Relaxed structures from a DFT study of these cases:
- a 2-atom Pd cluster on β-Si3N4(10-10) with 4.5 NH2 and 4.5 NH per nm²
- a single Pd adatom on β-Si3N4(10-10) with 4.5 NH2 and 4.5 NH per nm²
- a 3-atom Pd cluster on β-Si3N4(10-10) with 4.5 NH2 and 4.5 NH per nm²
- a 4-atom Pd cluster on β-Si3N4(10-10) with 4.5 NH2 and 4.5 NH per nm²
- a 5-atom Pd cluster on β-Si3N4(10-10) with 4.5 NH2 and 4.5 NH per nm²
- a 6-atom Pd cluster on β-Si3N4(10-10) with 4.5 NH2 and 4.5 NH per nm²

They can include metastable forms and reference structures, such as a clean host or a free molecule. Learned potentials proposed many of the starting structures, and made any amorphous part.

A slab (H30N54Pd3Si36), relaxed in rev-vdW-DF2 with the first 48 atoms held:
123
Lattice="11.5584 0 0 -1.5723 11.451 0 0 0 27.6" pbc="T T F"
H 10.956 0.417 2
H 8.768 2.326 2
H 6.58 4.234 2
H 4.391 6.142 2
H 2.203 8.051 2
H 0.014 9.96 2
H 4.838 0.961 3.159
H 2.649 2.87 3.159
H 0.461 4.778 3.159
H 9.831 6.686 3.159
H 7.642 8.595 3.159
H 5.454 10.504 3.159
Si 10.872 0.317 3.477
Si 8.683 2.225 3.477
Si 6.495 4.134 3.477
Si 4.306 6.042 3.477
Si 2.118 7.951 3.477
Si -0.071 9.859 3.477
N 5.232 0.477 3.956
N 9.247 0.663 3.975
N 3.044 2.386 3.956
N 7.058 2.571 3.975
N 0.855 4.294 3.956
N 4.87 4.48 3.975
N 10.225 6.203 3.956
N 2.681 6.388 3.975
N 8.037 8.111 3.956
N 0.493 8.297 3.975
N 5.848 10.02 3.956
N 9.863 10.205 3.975
N 0.355 1.511 4.179
N 9.725 3.42 4.179
N 7.536 5.328 4.179
N 5.348 7.237 4.179
N 3.159 9.145 4.179
N 0.971 11.054 4.179
Si 1.998 1.186 4.629
Si -0.19 3.095 4.629
Si 9.18 5.004 4.629
Si 6.991 6.912 4.629
Si 4.803 8.82 4.629
Si 2.614 10.729 4.629
Si 6.138 1.516 4.997
Si 3.95 3.425 4.997
Si 1.761 5.333 4.997
Si -0.427 7.242 4.997
Si 8.943 9.15 4.997
Si 6.754 11.059 4.997
N 7.253 0.593 5.957
N 5.068 2.51 5.959
N 2.882 4.417 5.96
N 0.686 6.325 5.958
N 10.064 8.246 5.973
N 7.881 10.148 5.972
N 2.104 1.275 6.351
N -0.088 3.196 6.356
N 9.291 5.098 6.369
N 7.102 6.998 6.372
N 4.922 8.914 6.368
N 2.736 10.814 6.355
Si 3.244 0.364 7.3
Si 1.045 2.281 7.3
Si 10.42 4.191 7.33
Si 8.242 6.102 7.334
Si 6.053 8.014 7.333
Si 3.862 9.913 7.33
Si 7.388 0.736 7.689
Si 5.189 2.616 7.695
Si 2.984 4.539 7.695
Si 0.818 6.461 7.691
Si 10.201 8.393 7.719
Si 8.024 10.295 7.717
N 6.838 2.321 8.148
N 9.023 0.423 8.183
N 4.631 4.201 8.22
N 2.464 6.129 8.156
N 0.285 8.037 8.19
N 4.149 1.413 8.297
N 1.932 3.344 8.305
N -0.231 5.259 8.33
N 9.152 7.17 8.326
N 6.979 9.071 8.315
N 9.664 9.975 8.262
N 4.777 10.98 8.307
N 0.134 1.265 8.359
N 9.527 3.181 8.439
N 7.343 5.069 8.438
N 5.146 6.986 8.436
N 2.976 8.894 8.438
N 0.781 10.779 8.357
Si 10.085 1.594 8.888
Si 7.884 3.473 8.893
Si 5.712 5.418 8.869
Si 3.489 7.309 8.894
Si 1.325 9.235 8.888
Si -0.805 11.204 8.895
H 0.049 4.859 9.226
H 3.921 1.416 9.308
H 2.048 3.054 9.296
H 9.373 6.816 9.256
H 7.074 8.815 9.296
H 4.604 10.952 9.31
N 10.068 1.345 10.611
N 7.701 3.181 10.587
Pd 4.091 3.554 10.59
N 5.51 5.183 10.626
N 3.237 7.083 10.589
N 1.091 9.18 10.612
N -0.609 11.422 10.635
H 9.127 1.388 11.004
H 6.836 2.787 10.963
H 2.947 6.178 10.965
H 1.263 8.254 11.007
H 0.054 0.212 11.054
H 10.66 2.005 11.127
H 6.355 4.875 11.111
H 5.076 5.975 11.106
H 1.665 9.855 11.127
H -0.243 10.556 11.054
Pd 2.385 1.593 11.346
H 8.306 3.576 11.302
H 3.558 7.73 11.305
Pd 3.63 2.998 12.945

A slab (H30N54Pd4Si36, net moment 2 μB), relaxed in r2SCAN+rVV10 with the first 48 atoms held:
124
Lattice="11.5584 0 0 -1.5723 11.451 0 0 0 27.6" pbc="T T F"
H 10.956 0.417 2
H 8.768 2.326 2
H 6.58 4.234 2
H 4.391 6.142 2
H 2.203 8.051 2
H 0.014 9.96 2
H 4.838 0.961 3.159
H 2.649 2.87 3.159
H 0.461 4.778 3.159
H 9.831 6.686 3.159
H 7.642 8.595 3.159
H 5.454 10.504 3.159
Si 10.872 0.317 3.477
Si 8.683 2.225 3.477
Si 6.495 4.134 3.477
Si 4.306 6.042 3.477
Si 2.118 7.951 3.477
Si -0.071 9.859 3.477
N 5.232 0.477 3.956
N 9.247 0.663 3.975
N 3.044 2.386 3.956
N 7.058 2.571 3.975
N 0.855 4.294 3.956
N 4.87 4.48 3.975
N 10.225 6.203 3.956
N 2.681 6.388 3.975
N 8.037 8.111 3.956
N 0.493 8.297 3.975
N 5.848 10.02 3.956
N 9.863 10.205 3.975
N 0.355 1.511 4.179
N 9.725 3.42 4.179
N 7.536 5.328 4.179
N 5.348 7.237 4.179
N 3.159 9.145 4.179
N 0.971 11.054 4.179
Si 1.998 1.186 4.629
Si -0.19 3.095 4.629
Si 9.18 5.004 4.629
Si 6.991 6.912 4.629
Si 4.803 8.82 4.629
Si 2.614 10.729 4.629
Si 6.138 1.516 4.997
Si 3.95 3.425 4.997
Si 1.761 5.333 4.997
Si -0.427 7.242 4.997
Si 8.943 9.15 4.997
Si 6.754 11.059 4.997
N 7.251 0.598 5.944
N 5.062 2.511 5.944
N 2.88 4.415 5.946
N 0.689 6.314 5.942
N 10.061 8.232 5.951
N 7.863 10.141 5.95
N 9.293 5.094 6.345
N 2.118 1.277 6.36
N -0.065 3.206 6.358
N 7.095 6.999 6.353
N 4.925 8.913 6.359
N 2.731 10.817 6.364
Si 3.241 0.369 7.314
Si 1.05 2.28 7.307
Si 10.417 4.192 7.311
Si 8.238 6.09 7.296
Si 6.052 8.002 7.313
Si 3.857 9.9 7.309
Si 7.375 0.72 7.667
Si 5.184 2.639 7.666
Si 3.011 4.543 7.668
Si 0.806 6.443 7.666
Si 10.18 8.357 7.688
Si 7.993 10.27 7.678
N 6.812 2.288 8.133
N 2.451 6.115 8.133
N 0.285 8.031 8.122
N 9.638 9.959 8.126
N 9.008 0.4 8.164
N 4.649 4.219 8.166
N 4.16 1.421 8.315
N 1.988 3.326 8.278
N 7.325 5.027 8.323
N -0.234 5.25 8.298
N 9.135 7.154 8.278
N 6.947 9.069 8.316
N 4.759 10.967 8.321
N 0.148 1.251 8.371
N 9.505 3.154 8.363
N 5.135 6.976 8.38
N 2.961 8.868 8.382
N 0.773 10.79 8.398
Si 10.072 1.587 8.842
Si 7.87 3.466 8.817
Si 5.721 5.415 8.824
Si 3.494 7.288 8.825
Si 1.316 9.21 8.821
Si -0.871 11.124 8.83
H 4.594 0.919 9.08
H 5.182 10.472 9.097
H 2.11 3.051 9.24
H -0.564 5.388 9.249
H 7.215 8.692 9.224
H 9.079 7.035 9.297
N 7.687 3.202 10.506
N 3.304 7.054 10.53
N 10.04 1.378 10.564
N 5.716 5.409 10.579
N 1.163 9.098 10.568
N -0.977 10.973 10.574
H 9.106 1.49 10.939
H 6.926 2.653 10.869
H 4.928 5.94 10.935
H 2.643 6.392 10.903
H 1.665 8.299 10.936
H 9.702 11.383 10.902
H 10.622 2.055 11.048
H 5.72 4.498 11.017
Pd 7.721 6.139 11.082
Pd -0.981 8.842 11.053
H 1.503 9.916 11.06
H -0.227 11.441 11.071
H 8.134 3.779 11.214
H 3.717 7.645 11.234
Pd 10.088 6.502 11.899
Pd 8.341 8.35 12.127

A slab (H30N54Pd4Si36, net moment 2 μB), relaxed in r2SCAN+rVV10 with the first 48 atoms held:
124
Lattice="11.5584 0 0 -1.5723 11.451 0 0 0 27.6" pbc="T T F"
H 10.956 0.417 2
H 8.768 2.326 2
H 6.58 4.234 2
H 4.391 6.142 2
H 2.203 8.051 2
H 0.014 9.96 2
H 4.838 0.961 3.159
H 2.649 2.87 3.159
H 0.461 4.778 3.159
H 9.831 6.686 3.159
H 7.642 8.595 3.159
H 5.454 10.504 3.159
Si 10.872 0.317 3.477
Si 8.683 2.225 3.477
Si 6.495 4.134 3.477
Si 4.306 6.042 3.477
Si 2.118 7.951 3.477
Si -0.071 9.859 3.477
N 5.232 0.477 3.956
N 9.247 0.663 3.975
N 3.044 2.386 3.956
N 7.058 2.571 3.975
N 0.855 4.294 3.956
N 4.87 4.48 3.975
N 10.225 6.203 3.956
N 2.681 6.388 3.975
N 8.037 8.111 3.956
N 0.493 8.297 3.975
N 5.848 10.02 3.956
N 9.863 10.205 3.975
N 0.355 1.511 4.179
N 9.725 3.42 4.179
N 7.536 5.328 4.179
N 5.348 7.237 4.179
N 3.159 9.145 4.179
N 0.971 11.054 4.179
Si 1.998 1.186 4.629
Si -0.19 3.095 4.629
Si 9.18 5.004 4.629
Si 6.991 6.912 4.629
Si 4.803 8.82 4.629
Si 2.614 10.729 4.629
Si 6.138 1.516 4.997
Si 3.95 3.425 4.997
Si 1.761 5.333 4.997
Si -0.427 7.242 4.997
Si 8.943 9.15 4.997
Si 6.754 11.059 4.997
N 7.253 0.587 5.94
N 2.873 4.412 5.947
N 0.685 6.325 5.945
N 7.871 10.137 5.943
N 5.066 2.506 5.954
N 10.062 8.24 5.95
N 2.098 1.273 6.353
N -0.075 3.19 6.357
N 9.298 5.096 6.362
N 7.113 7.01 6.36
N 4.927 8.94 6.355
N 2.721 10.823 6.35
Si 3.241 0.374 7.303
Si 1.053 2.28 7.308
Si 10.42 4.178 7.311
Si 8.242 6.103 7.313
Si 6.043 8.014 7.302
Si 3.852 9.919 7.308
Si 7.372 0.721 7.661
Si 5.188 2.637 7.692
Si 3.003 4.537 7.674
Si 0.808 6.449 7.669
Si 10.192 8.373 7.679
Si 8.008 10.271 7.664
N 9.014 0.392 8.122
N 6.848 2.306 8.118
N 4.652 4.241 8.141
N 2.443 6.114 8.138
N 0.269 8.023 8.162
N 9.647 9.957 8.154
N 4.145 1.435 8.286
N 1.956 3.341 8.306
N -0.235 5.244 8.318
N 9.163 7.154 8.307
N 6.978 9.059 8.272
N 0.762 10.778 8.348
N 4.759 10.979 8.298
N 0.129 1.256 8.367
N 9.521 3.148 8.389
N 7.342 5.068 8.39
N 5.124 6.988 8.355
N 2.947 8.879 8.366
Si 10.053 1.565 8.821
Si 7.874 3.486 8.821
Si 5.705 5.423 8.821
Si 3.485 7.306 8.816
Si 1.314 9.224 8.839
Si -0.85 11.155 8.828
H 0.173 4.756 9.107
H 9.54 6.693 9.125
H 2.172 2.992 9.245
H 4.385 11.159 9.222
H 3.996 1.395 9.302
H 6.999 8.863 9.261
N 9.819 1.341 10.522
N 3.333 7.054 10.524
N 7.671 3.331 10.563
N 5.682 5.378 10.579
N 1.108 9.178 10.556
N -0.869 11.116 10.579
H 9.314 0.542 10.872
H 8.162 2.5 10.888
H 4.867 5.884 10.933
H 2.624 6.421 10.865
H -0.493 10.238 10.938
H 6.512 5.795 10.989
H 1.281 8.3 11.019
H 9.786 11.321 10.984
Pd 2.071 1.266 11.116
Pd 5.517 3.27 11.062
H 8.065 4.108 11.085
H 1.567 9.936 11.061
H 10.405 1.772 11.223
H 3.513 7.801 11.177
Pd 4.508 1.059 11.89
Pd 3.232 3.251 12.083

A slab (H30N54Pd4Si36, net moment 2 μB), relaxed in r2SCAN+rVV10 with the first 48 atoms held:
124
Lattice="11.5584 0 0 -1.5723 11.451 0 0 0 27.6" pbc="T T F"
H 10.956 0.417 2
H 8.768 2.326 2
H 6.58 4.234 2
H 4.391 6.142 2
H 2.203 8.051 2
H 0.014 9.96 2
H 4.838 0.961 3.159
H 2.649 2.87 3.159
H 0.461 4.778 3.159
H 9.831 6.686 3.159
H 7.642 8.595 3.159
H 5.454 10.504 3.159
Si 10.872 0.317 3.477
Si 8.683 2.225 3.477
Si 6.495 4.134 3.477
Si 4.306 6.042 3.477
Si 2.118 7.951 3.477
Si -0.071 9.859 3.477
N 5.232 0.477 3.956
N 9.247 0.663 3.975
N 3.044 2.386 3.956
N 7.058 2.571 3.975
N 0.855 4.294 3.956
N 4.87 4.48 3.975
N 10.225 6.203 3.956
N 2.681 6.388 3.975
N 8.037 8.111 3.956
N 0.493 8.297 3.975
N 5.848 10.02 3.956
N 9.863 10.205 3.975
N 0.355 1.511 4.179
N 9.725 3.42 4.179
N 7.536 5.328 4.179
N 5.348 7.237 4.179
N 3.159 9.145 4.179
N 0.971 11.054 4.179
Si 1.998 1.186 4.629
Si -0.19 3.095 4.629
Si 9.18 5.004 4.629
Si 6.991 6.912 4.629
Si 4.803 8.82 4.629
Si 2.614 10.729 4.629
Si 6.138 1.516 4.997
Si 3.95 3.425 4.997
Si 1.761 5.333 4.997
Si -0.427 7.242 4.997
Si 8.943 9.15 4.997
Si 6.754 11.059 4.997
N 5.058 2.506 5.947
N 2.875 4.422 5.949
N 0.691 6.33 5.947
N 10.059 8.227 5.946
N 7.872 10.13 5.944
N 7.254 0.596 5.952
N 4.923 8.913 6.344
N 2.724 10.832 6.346
N 2.12 1.284 6.359
N -0.077 3.182 6.364
N 9.297 5.095 6.364
N 7.113 7.018 6.357
Si 3.251 0.374 7.31
Si 1.049 2.267 7.309
Si 10.42 4.185 7.318
Si 8.227 6.094 7.309
Si 6.054 8.018 7.309
Si 3.861 9.916 7.281
Si 7.375 0.72 7.695
Si 5.189 2.631 7.673
Si 2.992 4.54 7.675
Si 0.81 6.455 7.672
Si 10.185 8.357 7.668
Si 7.99 10.264 7.67
N 9.042 0.402 8.115
N 6.834 2.329 8.117
N 9.636 9.931 8.139
N 4.626 4.21 8.15
N 2.441 6.112 8.177
N 0.261 8.03 8.157
N 2.916 8.836 8.249
N 4.145 1.435 8.32
N 1.954 3.33 8.323
N -0.207 5.232 8.309
N 9.158 7.145 8.276
N 6.949 9.073 8.306
N 4.753 10.968 8.277
N 0.156 1.233 8.381
N 9.525 3.158 8.407
N 7.323 5.072 8.386
N 5.142 6.967 8.359
N 0.761 10.794 8.373
Si 10.069 1.575 8.831
Si 7.882 3.486 8.836
Si 5.683 5.392 8.825
Si 3.517 7.322 8.791
Si 1.332 9.228 8.793
Si -0.879 11.108 8.826
H 2.391 2.822 9.083
H 0.197 4.749 9.101
H 4.434 1.048 9.222
H 6.592 9.238 9.248
H 9.119 7.003 9.273
H 4.688 10.847 9.298
N 5.559 5.139 10.535
N 3.48 7.325 10.55
N -1.075 10.908 10.534
N 9.916 1.446 10.574
N 7.772 3.305 10.575
N 1.335 9.166 10.551
H 10.436 0.647 10.924
H 6.897 3.705 10.912
H 4.721 4.74 10.928
H 4.336 6.965 10.946
H 0.698 9.862 10.922
H 9.963 10.14 10.928
Pd 7.758 1.131 10.995
H 2.712 6.847 11.006
H 1.07 8.281 10.969
H 10.243 2.262 11.08
H 8.525 3.749 11.089
Pd 3.48 9.533 11.095
H 0.958 0.022 11.23
H 6.038 5.733 11.197
Pd 5.453 0.472 11.801
Pd 5.806 10.216 11.809

A slab (H30N54Pd4Si36, net moment 2 μB), relaxed in r2SCAN+rVV10 with the first 48 atoms held:
124
Lattice="11.5584 0 0 -1.5723 11.451 0 0 0 27.6" pbc="T T F"
H 10.956 0.417 2
H 8.768 2.326 2
H 6.58 4.234 2
H 4.391 6.142 2
H 2.203 8.051 2
H 0.014 9.96 2
H 4.838 0.961 3.159
H 2.649 2.87 3.159
H 0.461 4.778 3.159
H 9.831 6.686 3.159
H 7.642 8.595 3.159
H 5.454 10.504 3.159
Si 10.872 0.317 3.477
Si 8.683 2.225 3.477
Si 6.495 4.134 3.477
Si 4.306 6.042 3.477
Si 2.118 7.951 3.477
Si -0.071 9.859 3.477
N 5.232 0.477 3.956
N 9.247 0.663 3.975
N 3.044 2.386 3.956
N 7.058 2.571 3.975
N 0.855 4.294 3.956
N 4.87 4.48 3.975
N 10.225 6.203 3.956
N 2.681 6.388 3.975
N 8.037 8.111 3.956
N 0.493 8.297 3.975
N 5.848 10.02 3.956
N 9.863 10.205 3.975
N 0.355 1.511 4.179
N 9.725 3.42 4.179
N 7.536 5.328 4.179
N 5.348 7.237 4.179
N 3.159 9.145 4.179
N 0.971 11.054 4.179
Si 1.998 1.186 4.629
Si -0.19 3.095 4.629
Si 9.18 5.004 4.629
Si 6.991 6.912 4.629
Si 4.803 8.82 4.629
Si 2.614 10.729 4.629
Si 6.138 1.516 4.997
Si 3.95 3.425 4.997
Si 1.761 5.333 4.997
Si -0.427 7.242 4.997
Si 8.943 9.15 4.997
Si 6.754 11.059 4.997
N 7.252 0.599 5.946
N 0.68 6.313 5.95
N 10.067 8.243 5.927
N 7.862 10.135 5.948
N 5.066 2.516 5.958
N 2.885 4.421 5.958
N 9.32 5.095 6.349
N 7.073 6.981 6.338
N 2.111 1.264 6.364
N -0.057 3.197 6.37
N 4.914 8.911 6.353
N 2.725 10.812 6.361
Si 3.228 0.342 7.32
Si 1.044 2.251 7.316
Si 10.411 4.176 7.321
Si 8.213 6.066 7.262
Si 6.029 7.983 7.297
Si 3.842 9.887 7.31
Si 7.363 0.707 7.673
Si 5.185 2.636 7.694
Si 3.012 4.545 7.691
Si 0.795 6.453 7.678
Si 10.171 8.355 7.653
Si 7.973 10.24 7.677
N 0.255 8.034 8.098
N 9.615 9.93 8.142
N 8.995 0.362 8.163
N 6.816 2.273 8.167
N 4.639 4.21 8.228
N 2.423 6.109 8.163
N 9.117 7.149 8.187
N 4.126 1.428 8.305
N 9.508 3.109 8.338
N 1.94 3.339 8.317
N 7.322 5.009 8.29
N 5.116 6.95 8.336
N 6.928 9.039 8.305
N 4.744 10.956 8.309
N 0.14 1.217 8.387
N -0.232 5.223 8.4
N 2.949 8.857 8.379
N 0.763 10.758 8.399
Si 10.053 1.549 8.833
Si 7.879 3.469 8.824
Si 3.5 7.279 8.846
H 0.411 4.587 8.886
Si 5.741 5.428 8.851
Si 1.312 9.167 8.854
Si -0.871 11.091 8.857
H 5.113 10.494 9.13
H 4.424 1.024 9.184
H 2.278 2.906 9.168
H 8.935 7.11 9.21
H 7.181 8.664 9.221
Pd 10.404 6.089 10.443
N 9.955 1.339 10.547
N 7.672 3.381 10.533
N 1.202 8.869 10.528
N 5.938 5.556 10.583
N 3.489 7.008 10.553
N -1.039 10.827 10.586
Pd 9.507 8.785 10.738
H 9.192 0.793 10.918
H 7.647 2.459 10.941
H 2.553 7.01 10.941
H 0.34 8.496 10.933
H 11.463 0.061 11.005
H 6.235 4.661 10.973
H 5.077 5.877 11.022
H 10.143 2.135 11.14
H 8.291 3.992 11.069
H 4.04 7.678 11.082
H -0.167 10.768 11.095
Pd 7.875 6.644 11.183
H 1.822 9.276 11.21
Pd 9.852 7.175 12.652

A slab (H30N54Pd4Si36, net moment 2 μB), relaxed in r2SCAN+rVV10 with the first 48 atoms held:
124
Lattice="11.5584 0 0 -1.5723 11.451 0 0 0 27.6" pbc="T T F"
H 10.956 0.417 2
H 8.768 2.326 2
H 6.58 4.234 2
H 4.391 6.142 2
H 2.203 8.051 2
H 0.014 9.96 2
H 4.838 0.961 3.159
H 2.649 2.87 3.159
H 0.461 4.778 3.159
H 9.831 6.686 3.159
H 7.642 8.595 3.159
H 5.454 10.504 3.159
Si 10.872 0.317 3.477
Si 8.683 2.225 3.477
Si 6.495 4.134 3.477
Si 4.306 6.042 3.477
Si 2.118 7.951 3.477
Si -0.071 9.859 3.477
N 5.232 0.477 3.956
N 9.247 0.663 3.975
N 3.044 2.386 3.956
N 7.058 2.571 3.975
N 0.855 4.294 3.956
N 4.87 4.48 3.975
N 10.225 6.203 3.956
N 2.681 6.388 3.975
N 8.037 8.111 3.956
N 0.493 8.297 3.975
N 5.848 10.02 3.956
N 9.863 10.205 3.975
N 0.355 1.511 4.179
N 9.725 3.42 4.179
N 7.536 5.328 4.179
N 5.348 7.237 4.179
N 3.159 9.145 4.179
N 0.971 11.054 4.179
Si 1.998 1.186 4.629
Si -0.19 3.095 4.629
Si 9.18 5.004 4.629
Si 6.991 6.912 4.629
Si 4.803 8.82 4.629
Si 2.614 10.729 4.629
Si 6.138 1.516 4.997
Si 3.95 3.425 4.997
Si 1.761 5.333 4.997
Si -0.427 7.242 4.997
Si 8.943 9.15 4.997
Si 6.754 11.059 4.997
N 7.252 0.598 5.95
N 0.684 6.316 5.941
N 10.064 8.236 5.926
N 7.859 10.131 5.946
N 5.069 2.516 5.96
N 2.884 4.42 5.958
N 7.077 6.991 6.343
N 2.107 1.262 6.364
N -0.061 3.191 6.366
N 9.329 5.115 6.358
N 4.903 8.908 6.352
N 2.717 10.81 6.361
Si 3.226 0.344 7.324
Si 1.043 2.251 7.319
Si 10.419 4.175 7.321
Si 8.206 6.062 7.269
Si 6.021 7.988 7.299
Si 3.836 9.89 7.311
Si 10.185 8.374 7.645
Si 7.368 0.714 7.678
Si 5.19 2.641 7.697
Si 3.011 4.546 7.691
Si 0.814 6.459 7.664
Si 7.981 10.253 7.67
N 0.264 8.042 8.07
N 9.626 9.943 8.114
N 9.002 0.368 8.165
N 6.824 2.281 8.178
N 4.638 4.215 8.224
N 2.435 6.119 8.156
N 9.118 7.152 8.234
N 4.126 1.434 8.301
N 9.511 3.118 8.34
N 1.939 3.342 8.314
N 7.306 5.017 8.293
N 6.948 9.038 8.288
N 4.745 10.961 8.296
N 0.14 1.223 8.397
N -0.215 5.233 8.363
N 5.115 6.964 8.35
N 2.947 8.871 8.395
N 0.763 10.768 8.416
Si 10.053 1.559 8.842
Si 7.882 3.485 8.84
Si 5.727 5.433 8.865
Si 3.499 7.291 8.859
Si 1.305 9.171 8.859
Si -0.876 11.095 8.868
H 0.37 4.645 8.958
H 8.572 7.489 9.048
H 4.369 1.07 9.212
H 2.259 2.924 9.178
H 4.977 10.599 9.21
H 7.013 8.812 9.281
Pd 10.029 6.231 10.078
N 7.682 3.435 10.549
N 1.148 8.84 10.521
N 9.929 1.363 10.551
N 5.871 5.545 10.6
N 3.467 7.02 10.563
N -1.064 10.836 10.595
H 9.237 0.739 10.937
H 2.528 7.047 10.943
H 0.276 8.441 10.883
Pd 9.429 8.806 10.889
H 11.478 0.101 11.018
H 7.764 2.531 10.988
H 8.256 4.123 11.046
H 6.196 4.659 10.99
H 4.986 5.827 11.017
H 4.041 7.66 11.103
H -0.194 10.736 11.101
H 10.102 2.148 11.161
Pd 7.735 6.731 11.237
H 1.717 9.261 11.237
Pd 9.875 6.958 12.574

A slab (H30N54Pd4Si36, net moment 2 μB), relaxed in PBEsol with the first 48 atoms held:
124
Lattice="11.5584 0 0 -1.5723 11.451 0 0 0 27.6" pbc="T T F"
H 10.956 0.417 2
H 8.768 2.326 2
H 6.58 4.234 2
H 4.391 6.142 2
H 2.203 8.051 2
H 0.014 9.96 2
H 4.838 0.961 3.159
H 2.649 2.87 3.159
H 0.461 4.778 3.159
H 9.831 6.686 3.159
H 7.642 8.595 3.159
H 5.454 10.504 3.159
Si 10.872 0.317 3.477
Si 8.683 2.225 3.477
Si 6.495 4.134 3.477
Si 4.306 6.042 3.477
Si 2.118 7.951 3.477
Si -0.071 9.859 3.477
N 5.232 0.477 3.956
N 9.247 0.663 3.975
N 3.044 2.386 3.956
N 7.058 2.571 3.975
N 0.855 4.294 3.956
N 4.87 4.48 3.975
N 10.225 6.203 3.956
N 2.681 6.388 3.975
N 8.037 8.111 3.956
N 0.493 8.297 3.975
N 5.848 10.02 3.956
N 9.863 10.205 3.975
N 0.355 1.511 4.179
N 9.725 3.42 4.179
N 7.536 5.328 4.179
N 5.348 7.237 4.179
N 3.159 9.145 4.179
N 0.971 11.054 4.179
Si 1.998 1.186 4.629
Si -0.19 3.095 4.629
Si 9.18 5.004 4.629
Si 6.991 6.912 4.629
Si 4.803 8.82 4.629
Si 2.614 10.729 4.629
Si 6.138 1.516 4.997
Si 3.95 3.425 4.997
Si 1.761 5.333 4.997
Si -0.427 7.242 4.997
Si 8.943 9.15 4.997
Si 6.754 11.059 4.997
N 7.254 0.589 5.945
N 5.067 2.507 5.961
N 2.873 4.414 5.955
N 0.69 6.332 5.951
N 10.067 8.247 5.957
N 7.875 10.142 5.95
N 2.104 1.278 6.359
N -0.07 3.195 6.364
N 9.302 5.098 6.37
N 7.116 7.008 6.367
N 4.936 8.942 6.362
N 2.728 10.824 6.355
Si 3.256 0.385 7.313
Si 1.065 2.291 7.32
Si 10.429 4.188 7.325
Si 8.254 6.115 7.327
Si 6.055 8.021 7.316
Si 3.864 9.928 7.321
Si 7.381 0.73 7.669
Si 5.195 2.644 7.704
Si 3.009 4.543 7.686
Si 0.815 6.458 7.68
Si 10.199 8.384 7.693
Si 8.021 10.28 7.676
N 9.025 0.403 8.133
N 6.861 2.32 8.12
N 4.662 4.255 8.143
N 2.453 6.124 8.153
N 0.278 8.032 8.179
N 9.659 9.97 8.179
N 4.149 1.446 8.309
N 1.953 3.356 8.337
N 9.183 7.153 8.341
N 7.003 9.056 8.297
N 4.771 10.986 8.316
N 0.139 1.271 8.39
N 9.534 3.163 8.423
N 7.357 5.083 8.421
N -0.227 5.252 8.351
N 5.14 6.998 8.386
N 2.963 8.89 8.395
N 0.775 10.785 8.36
Si 10.06 1.573 8.848
Si 7.88 3.495 8.846
Si 5.715 5.425 8.848
Si 3.497 7.314 8.844
Si 1.325 9.233 8.864
Si -0.831 11.172 8.855
H 0.27 4.7 9.059
H 9.675 6.608 9.058
H 4.005 1.401 9.343
H 2.19 2.979 9.279
H 7.152 8.75 9.256
H 4.415 11.146 9.262
N 9.815 1.333 10.555
N 7.667 3.318 10.597
N 5.67 5.38 10.616
N 3.345 7.046 10.56
N 1.112 9.201 10.59
N -0.829 11.14 10.615
H 9.304 0.519 10.889
H 8.176 2.469 10.899
H 4.831 5.902 10.94
H 2.635 6.393 10.891
Pd 5.55 3.303 11.041
H 6.498 5.814 11.034
H -0.429 10.245 10.957
H 9.812 11.342 11.024
Pd 2.09 1.266 11.099
H 8.084 4.092 11.126
H 1.306 8.313 11.053
H 1.599 9.971 11.076
H 3.513 7.8 11.223
H 10.403 1.763 11.268
Pd 4.539 1.082 11.816
Pd 3.254 3.257 12.018
